Calculated properties

α-cristobalite SiO$_2$(101) surface with 4.9 Si-CH$_3$ groups per nm², Cl atom (bonded to Al) of intact adsorbed AlMe2Cl, coverage 0.61 per nm²
functional: r²SCAN ΔSCF on r²SCAN+rVV10 geometries
remark: not checked against measurements
core-level Cl 2p3/2 binding-energy shift (relative to Cl bonded to Al in gaseous AlMe2Cl): -2.04 eV
initial-state part of the Cl 2p3/2 shift (relative to Cl bonded to Al in gaseous AlMe2Cl): -1.14 eV
final-state (screening) part of the Cl 2p3/2 shift (relative to Cl bonded to Al in gaseous AlMe2Cl): -0.90 eV